DFT results

r2SCAN+rVV10 shifted to the HSE06 gap gives TeSe$_{2}$ [#166] a RI (long-wavelength limit) of 4.66, a high-frequency relative permittivity of 21.7, a n at 589 nm of 5.53, a Δn(λ → ∞) of 0.473, a 589 nm birefringence of 0.335 and a photon energy hν at the 1 per micron onset of direct absorption of 0.85 eV.